Simulation summary

At the r²SCAN level, an AuCu$_{4}$(110) slab (No. 139) (5.8 Å film) shows a surface energy σ of 1.46 J/m^2. Measurements on Cu0.8Au0.2 (alloy) find a mean surface energy of 1.16 J/m² (1123 K).
At the BEEF-vdW level, the (10-10) surface of Sc3Ir2In3 (P-62m) (12.8 Å film) shows an E$_{vac}$ − E$_{F}$ of 3.71 eV.
According to r2SCAN+SOC, HfZr$_{4}$Zn (No. 123) has an E$_{f}$ of -0.07 eV per atom.
According to HSE06, a Sc$_{2}$Ni$_{2}$Si(010) slab (No. 15) (10.0 Å film) has an average DOS within approximately ±0.2 eV of the Fermi level of 0.466 states/eV per atom.
According to PET-OMAD-S (machine-learned potential), a neutral Y interstitial (Y$_{\mathrm{i}}$) in YPt$_{3}$P (No. 6) (30-atom cell, from the pure elements) has a formation enthalpy of 0.72 eV.
At the r2SCAN+rVV10 level, an Al atom occupying a Zn lattice site (AlZn) in La$_{2}$Rh$_{4}$ZnGa$_{3}$ (No. 115) (1 in 4) shows an average DOS within approximately ±0.4 eV of the Fermi level of 0.475 states/eV per atom.
At the PBEsol0 level, a Se atom occupying an O lattice site (SeO) in wurtzite ZnO (1 in 24) shows a theoretical largest gap near E$_{F}$ of 2.818 eV and a theoretical HOMO-LUMO gap of 2.818 eV. In experiments on undoped ZnO (wurtzite, P63mc), the band gap is 3.37 eV.
At the HSE06 level, SiGeC$_{4}$N$_{8}$ (No. 215) (remark: doubtful: two programs disagree under PBEsol) shows an E$_{f}$ of -0.01 eV per atom.